Calculated properties

formula; symmetry; system; method; remark; result
AlSiO3; P-31m; -; PBEsol; -; "hole effective mass mh* harmonically averaged over directions 0.815 m_0; G_Hill 89.02 GPa; Young's modulus E in the Hill approximation 224.5 GPa; c11 358.0 GPa; c12 95.83 GPa"
Pb4SnSe4Te; R-3m; -; PET-MAD-S 1.6 (machine-learned potential); -; volume per atom 30 Å³/atom
RhAlCl6; -; substitutional nickel impurity at the rhodium site in a sheet, 1 out of 4; HSE06; -; "computed largest gap near EF 2.925 eV; net spin magnetic moment per cell 1 μ_B; largest atomic spin magnetic moment 1.431 μ_B"
matlockite-type TbOCl; -; -; SOGGA11; -; largest atomic spin magnetic moment 5.794 μ_B
MgVN2 (11-20); R-3m; t_film = 5.8 Å; r²SCAN; -; computed bandgap 0.0 eV
K2NaNbSe4 (100); I-42m; t_film = 15.9 Å; TPSS; doubtful: the cells may differ in a second way, such as a distortion that only some of them made, so their differences needn't come from the stated change; CBM depth below vacuum 3.9 eV
Hf3CrAl2C2; P3m1; -; mBEEF; -; "electronic density of states near the Fermi level (within about 0.4 eV) 0.333 states/eV per atom; spin polarization near EF 5.14 %; largest atomic spin magnetic moment 2.440 μ_B"
SrMgSe2; R-3m; -; r²SCAN; -; volume per atom 25 Å³/atom
KLaSiSe4; P21; neutral K vacancy, 28-atom cell, from the pure elements; r²SCAN; -; defect formation enthalpy ΔHf 4.0 eV
Fe2Co2Al (10-11); R-3m; t_film = 9.9 Å; PBEsol; -; specific surface energy 3.1 J/m2
RbGdO2 (11-20); R-3m; t_film = 3.5 Å; LDA; -; net magnetic moment μ 1.8 Bohr magnetons per atom
Ta2Nb5 (10-11); R-3m; t_film = 7.9 Å; r²SCAN; -; specific surface energy 2.6 J/m2